According to PBEsol ΔSCF on r²SCAN+rVV10 geometries, an O atom (in C5H5FeO3; bonded to O and C; one of 2 alike) of the adsorbed product of the step O-Fe(C5H5)* + O3 → O-Fe(C5H5O3)* (earlier: FeCp2 binds at O-H and loses Cp as CpH) on α-cristobalite SiO2(101) with 4.9 single silanols per nm² (coverage 0.61 per nm²) (remark: not checked against measurements; the product may have lower forms; less sure, as electrons probably drifted into a level that the hole pulls down) has an O 1s binding energy shift relative to O bonded to O in gas-phase O3 of -2.54 eV.

At the PBEsol ΔSCF on HSE06 geometries level, an O atom (bonded to 2 Si at 1.61 to 1.62 Å with an angle of 138°; 3.1 Å from the defect's centre; 2.3 Å into the amorphous SiO2 from the interface) at an O vacancy with added F (charge +1; 0.5 Å into the amorphous SiO2 from the interface) in a stack of amorphous SiO2 on amorphous InGaZnO4 (model 2) (remark: atoms' shifts narrowly missed their lab check; one small model of the interface; includes a wider rearrangement of the stack; includes this model's interface dipole) shows an O 1s core-electron binding energy shift (ΔCEBE), zeroed at the interior average of the amorphous InGaZnO4 film without the defect of 2.21 eV, an O 1s ΔBE (initial-state part, ref. mean BE inside a-InGaZnO4 without the defect) of 0.46 eV and a final-state shift ΔE_FS(O 1s) vs. the mean line inside a-InGaZnO4 without the defect of 1.75 eV.

According to HSE06 ΔSCF, an O atom (bonded to 2 Si at 1.64 to 1.65 Å with an angle of 137°; 2.6 Å from the defect's centre; 0.2 Å into the Si0.75Ge0.25 from the Si0.75Ge0.25/SiO2 interface at the channel's lower face) at interstitial H (charge +1; 1.4 Å into the amorphous SiO2 from the Si0.75Ge0.25/SiO2 interface at the channel's lower face) in a stack of HfO2 with an interfacial layer of SiO2 on Si0.75Ge0.25(001) strained to match silicon (remark: atoms' shifts narrowly missed their lab check; one small model of the interface; the alloy is an ordered stand-in; not converged with the cell's size; includes this model's interface dipole) has an O 1s XPS chemical shift from the mean line inside the amorphous SiO2 on the top face of the channel in the defect-free stack of -0.89 eV.

According to HSE06 ΔSCF on r²SCAN geometries, an O atom (neighbours Ga at 1.80 Å (which has 4 O), Zn at 1.89 Å (4 O), Zn at 1.95 Å (3 O); 2.41 Å from the defect) at an O vacancy holding one H (charge +1; as H on metal; the missing O was bonded to 1 In, 1 Ga and 1 Zn; nearest metals Ga at 2.1 Å, Zn at 2.1 Å, In at 2.7 Å, Ga at 2.7 Å and Zn at 3.1 Å) in amorphous In-Ga-Zn-O (In:Ga:Zn = 1:4:1) (remark: not checked against measurements; a learned potential made the glass; without the cell's charged background, about 0.2 eV higher per unit of positive charge) has an E_B(O 1s) − ⟨E_B(O 1s, defect-free film)⟩ of -0.48 eV.

At the HSE06 ΔSCF on r²SCAN geometries level, an O atom (neighbours Zn at 1.96 Å (which has 4 O), Zn at 2.02 Å (4 O), Zn at 2.08 Å (3 O), In at 2.26 Å (6 O); 2.35 Å from the defect) at an O vacancy (charge 0; the missing O was bonded to 4 Zn; nearest metals Zn at 1.6 Å, Zn at 1.6 Å, Zn at 1.7 Å, Zn at 2.1 Å and Ga at 3.5 Å) in amorphous In-Ga-Zn oxide (In:Ga:Zn = 5:1:6) (remark: not checked against measurements; a learned potential made the glass) shows an E_B(O 1s) − ⟨E_B(O 1s, defect-free film)⟩ of -0.01 eV.

According to HSE06 ΔSCF on r²SCAN geometries, an O atom (of a hydroxyl; neighbours Zn at 1.97 Å (which has 4 O), Zn at 1.98 Å (4 O), Zn at 2.46 Å (5 O); H at 0.971 Å; 0.97 Å from the defect) at interstitial H (charge +1; as a hydroxyl; nearest metals Zn at 2.3 Å, Zn at 2.3 Å, Zn at 2.5 Å, Zn at 2.6 Å and Zn at 2.6 Å) in amorphous gallium zinc oxide with an atomic Ga:Zn ratio of 1:5 (remark: a learned potential made the glass; without the cell's charged background, about 0.2 eV higher per unit of positive charge) has an E_B(O 1s) − ⟨E_B(O 1s, defect-free film)⟩ of 1.14 eV.

According to HSE06 ΔSCF, an O atom (bonded to 2 Si at 1.60 to 1.67 Å with an angle of 156°; 3.5 Å from the defect's centre; 0.4 Å into the amorphous SiO2 from the interface) at a Si dangling bond (backed by three Si) (charge -1; 0.5 Å into the Si from the interface) in a stack of SiO2 on (001)-oriented Si (remark: atoms' shifts narrowly missed their lab check; one small model of the interface) has a ΔBE (O 1s, same atom, with defect minus without) of -0.61 eV.

According to HSE06 ΔSCF on r²SCAN geometries, an O atom (neighbours Zn at 1.93 Å (which has 4 O), Zn at 1.98 Å (4 O), Zn at 2.00 Å (4 O), In at 2.35 Å (5 O); 3.05 Å from the defect) at an O vacancy holding one H (charge +1; as H on metal; the missing O was bonded to 3 In and 1 Zn; nearest metals Zn at 1.9 Å, In at 2.1 Å, In at 2.2 Å, In at 2.8 Å and Zn at 3.0 Å) in amorphous In-Ga-Zn oxide (In:Ga:Zn = 5:1:3) (remark: not checked against measurements; a learned potential made the glass; without the cell's charged background, about 0.2 eV higher per unit of positive charge) has an E_B(O 1s) − ⟨E_B(O 1s, defect-free film)⟩ of -0.37 eV.

According to HSE06 ΔSCF on HSE06+D3(BJ) geometries, an O atom (bonded to 3 Hf at 2.00 to 2.18 Å; 2.4 Å from the defect's centre; 4.1 Å into the amorphous HfO2 from the interface) at an O vacancy (charge +1; spin moment 1 μB; 3.2 Å into the amorphous HfO2 from the interface) in a stack of amorphous HfO2/monolayer WS2 stack (remark: atoms' shifts narrowly missed their lab check; one small model of the interface; the mean of any spin-split line) has a ΔBE (O 1s, same atom, with defect minus without) of 0.47 eV.

According to RPBE ΔSCF on r²SCAN+rVV10 geometries, an O atom (bonded to H and C, and to Ru of the surface) of intact adsorbed tBuOH on bare Ru(0001) (coverage 0.99 per nm²) (remark: not checked against measurements) has a core-level O 1s binding-energy shift (relative to O bonded to H and C in gaseous tBuOH, after adding the adsorbate-free surface's work function) of -0.65 eV.

According to PBEsol ΔSCF on r²SCAN geometries, the tantalum–lanthanum complex (TaHf–LaHf) in monoclinic HfO2 (P21/c) (charge 0, atom: O with 1 Ta at 1.93 Å, 1 Hf at 2.11 Å and 1 La at 2.44 Å, 1.9 Å from the defect) (remark: such values missed their lab check) has an O 1s core-level shift relative to the same site in the perfect crystal of 0.07 eV and an O 1s XPS chemical shift vs. the mean of all oxygen sites in the defect-free crystal of -0.16 eV.

According to PBEsol ΔSCF on HSE06 geometries, an O atom (bonded to 1 H at 1.00 Å and 1 Si at 1.61 Å with an angle of 112°; bonded to the added H; 2.0 Å into the amorphous SiO2 from the interface) at interstitial H (charge -1; 1.2 Å into the amorphous SiO2 from the interface) in a stack of SiO2 on (1-100) 4H-SiC (remark: atoms' shifts narrowly missed their lab check; one small model of the interface; its carriers may lie in a trap of the stack's own; the H stays a proton, with its electrons on the stack's own atoms) has a ΔBE (O 1s, same atom, with defect minus without) of -1.64 eV, an initial-state contribution to the O 1s core-level shift relative to the same atom without the defect of -2.11 eV and a screening part of the defect-induced O 1s core-level shift (same atom, with vs. without the defect) of 0.47 eV.

According to HSE06 ΔSCF on r²SCAN+rVV10 geometries, an O atom (bonded to H and O, and to Si of the surface) of intact adsorbed H2O2 on clean Si0.5Ge0.5(100)-p(2×2) with buckled dimers (adsorption density 0.82 nm⁻²) (remark: not checked against measurements; one random arrangement of the alloy; at best metastable, as a reacted form is lower; less sure, as electrons probably drifted into a level that the hole pulls down) has an O 1s core-level shift (CLS) referenced to the O with H and O as bonded neighbors in isolated gas-phase H2O2 of -1.25 eV.

At the PBEsol ΔSCF on HSE06 geometries level, an O atom (bonded to 2 Zr at 2.04 to 2.12 Å and 1 Hf at 2.21 Å; 3.5 Å from the defect's centre; 1.3 Å into the amorphous Hf0.5Zr0.5O2 from the interface) at an O vacancy (charge +2; 2.7 Å into the amorphous Hf0.5Zr0.5O2 from the interface) in a stack of amorphous SiO2 with an amorphous Hf0.5Zr0.5O2 overlayer (remark: atoms' shifts narrowly missed their lab check; one small model of the interface; includes a wider rearrangement of the stack; atoms move off their sites) shows a ΔBE (O 1s, same atom, with defect minus without) of 1.17 eV, an initial-state contribution to the O 1s core-level shift relative to the same atom without the defect of 1.24 eV and a screening part of the defect-induced O 1s core-level shift (same atom, with vs. without the defect) of -0.07 eV.

According to HSE06 ΔSCF, an O atom (bonded to 2 Si at 1.64 Å with an angle of 123°; 2.7 Å from the defect's centre; 3.6 Å into the amorphous SiO2 from the interface) at a Si dangling bond (backed by three O) with added OH (charge 0; 4.5 Å into the amorphous SiO2 from the interface) in a stack of SiO2/Si0.75Ge0.25(110) stack with the Si0.75Ge0.25 coherently strained to silicon (remark: atoms' shifts narrowly missed their lab check; one small model of the interface) has a ΔBE (O 1s, same atom, with defect minus without) of 0.35 eV.

At the r²SCAN ΔSCF level, the hydrogen–sodium complex (H_i–Na_Sn) in α-SnO (P4/nmm) (charge 0, atom: O with 1 H at 0.99 Å, 2 Sn at 2.20 to 2.26 Å and 1 Na at 2.26 Å, 1.0 Å from the defect) (remark: such values missed their lab check) shows an O 1s core-level shift relative to the perfect crystal of 1.28 eV, an initial-state contribution to the O 1s core-level shift relative to the perfect crystal of 0.45 eV and a screening contribution to the O 1s binding-energy shift with respect to the pristine crystal of 0.83 eV.